Simulation summary

With r2SCAN+U, we obtain for AgCrO4 (Cmcm, no. 63) a shear modulus G of 21 GPa and an elastic modulus of 55 GPa.
With r2SCAN+rVV10, we obtain for Zn3Sn2Ge5P6 (I-43m, no. 217) a total magnetic moment per atom of 0.00 μ_B/atom.
With r2SCAN+rVV10, we obtain for the calcium ferrite-type MgAl2O4(001) surface (Pnma, no. 62) an E_vac − E_CBM (semilocal DFT) of 1.40 eV and an IE (semilocal DFT) of 7.70 eV.
With r2SCAN meta-GGA, we obtain for Ba3O2(O2) (P4/nmm, no. 129) an ε∞ of 3.76, a wavenumber of the lowest optical phonon at the Γ point of -16 1/cm and a highest zone-centre vibrational frequency including the LO shift of 917 1/cm.